First-principles data

When the decomposition SiF2I* → SiF2* + I* over Si-terminated IrSi(011), indexed with b < a < c is calculated with RPBE//rev-vdW-DF2, the activation barrier from the adsorbed reactant is 0.08 eV.
We ran r2SCAN+rVV10//rev-vdW-DF2 on Al(CH2CHCH2)Cl2(ads) → Al(CH2CHCH2)Cl(ads) + Cl(ads) on CoAl(110) with mixed Al/Co termination (remark: the same calculation in rev-vdW-DF2 missed its lab check; the slab's lower magnetic state isn't used) and found that its activation barrier from the adsorbed reactant is 0.01 eV and its energy of the transition state relative to the gas-phase reactant is -3.28 eV.
We ran RPBE//rev-vdW-DF2 on the reaction Al(iPr-amd)(CH3)* → Al(CH3)* + iPr-amd* on Cu(111) (iPr-amd: N,N'-diisopropylacetamidinate) (remark: the saddle has no imaginary mode on a rigid slab) and found that its activation barrier from the adsorbed reactant is 1.80 eV.
We ran optB88-vdW//rev-vdW-DF2 on C2H4* dissociation to CH2CH* + H* on CH/Ir(111) with 7.8 CH species/nm² (1.03 nm² cell) (remark: the same calculation in rev-vdW-DF2 missed its lab check on clean surfaces' barriers) and found that its activation barrier from the adsorbed reactant is 0.64 eV, its reverse activation barrier from the separately adsorbed products is 0.56 eV and its energy of the transition state less that on the clean surface, both relative to the gas is 0.67 eV.